[PBEsol on rescaled r²SCAN geometries] one additional Br atom incorporated in an amorphous TiSi matrix, in one cell, at the highest saddle of the easiest endless path, with nearby atoms Ti 2.43, Si 2.53, Ti 2.64, Si 2.68, Ti 2.79, Ti 2.80, Ti 2.82 Å away, without zero-point energy (remark: not checked against measurements; a site's energy may be too low, if the glass itself settled; a most stable site has a host atom moved to another place, and a lower one may have been missed; for H in metallic glasses such barriers are mostly above the measured ones; a learned potential made the glass): activation energy of diffusion = 3.03 eV
[RPBE on rescaled r²SCAN geometries] an extra B atom in amorphous W2N, in one cell, at the highest saddle of the easiest endless path, with nearby atoms W 1.99, W 2.09, W 2.16, W 2.21 Å away, without zero-point energy (remark: not checked against measurements; the glass itself settled at a site, which makes this unsure; a most stable site has a host atom moved to another place, and a lower one may have been missed; for H in metallic glasses such barriers are mostly above the measured ones; a learned potential made the glass): activation energy of diffusion = 3.17 eV
[RPBE on rescaled r²SCAN geometries] one additional O atom incorporated in an amorphous W2N matrix, mean of the supercells, without zero-point correction (remark: not checked against measurements; a site's energy may be too low, if the glass itself settled; a cell of the glass isn't fully settled; the settled glass's own saddles weren't calculated, which makes the barrier unsure; a most stable site has a host atom moved to another place, and a lower one may have been missed; the glass itself settled at a site, which makes this unsure; one hop may have a higher saddle; for H in metallic glasses such barriers are mostly above the measured ones; a learned potential made the glass): activation energy of diffusion = 2.79 eV
[r2SCAN meta-GGA] one additional O atom incorporated in an amorphous Ti42Si8N50 matrix, in one cell, at the highest saddle of the easiest endless path, with nearby atoms Ti 2.01, Si 2.02, Ti 2.03 Å away, without zero-point energy (remark: not checked against measurements; a most stable site has a host atom moved to another place, and a lower one may have been missed; for H in metallic glasses such barriers are mostly above the measured ones; a learned potential made the glass): activation energy of diffusion = 2.53 eV